crystal; space group; case; method; remark; result
YRu6As4; P-6m2; neutral Y interstitial, 33-atom cell; HSEsol; -; near-Fermi-level density of states (DOS, window half-width ≈ 0.4 eV) 0.318 states/eV per atom
Zr4GaSi; I422; neutral Si vacancy, 24-atom cell, from the pure elements; r2SCAN+D3(BJ); -; ΔE_f 3.79 eV
Co2La6Rh; P-31m, No. 162; (11-20)-oriented surface, slab thickness = 10.4 Å; PET-OMat-S (machine-learned potential); -; surface energy 0.67 J/m^2
K3S4W; I-43m, No. 217; -; WC; doubtful: it includes the strain energy of another functional's geometry; heat of formation -1.05 eV/atom
RuScTa2; Immm, No. 71; (010)-oriented surface, slab thickness = 9.0 Å; MGGAC; -; workfunction 4.57 eV
TiTa2; I4/mmm; Sn substituting for Ta, 1 in 18; LDA; -; near-Fermi-level density of states (DOS, window half-width ≈ 0.4 eV) 1.449 states/eV per atom
CoNi2Pd3Ti6; Cmmm, No. 65; -; PBEsol; doubtful: the cell and its end members may not have kept one structure; mixing enthalpy with respect to P4/mmm Ti2CoPd and P4/mmm Ti2NiPd 2.559 meV per atom
AlC2GeNb4; P-6m2, No. 187; neutral interstitial Ar (Ar_i), supercell size: 32 atoms, reference: pure elements; BEEF-vdW; doubtful: it includes the strain energy of another functional's geometry; ΔE_f 7.88 eV
Ba4BiSe2; I4_1/amd, No. 141; neutral Bi vacancy (VBi), supercell size: 28 atoms, reference: pure elements; AM05; doubtful: it includes the strain energy of another functional's geometry; ΔE_f 4.22 eV
Bi2La3S; P-3m1, No. 164; -; HISS; -; near-Fermi-level density of states (DOS, window half-width ≈ 0.2 eV) 0.303 states/eV per atom
BiGaHf2Ni2; I-42d, No. 122; -; HSE06; -; "calculated direct band gap 0.436 eV; reciprocal of the direction-averaged inverse hole effective mass 0.526 m₀"
HfNb2Si2; P4/mbm, No. 127; (100)-oriented surface, slab thickness = 6.8 Å; MS0; doubtful: it includes the strain energy of another functional's geometry; surface energy 2.71 J/m^2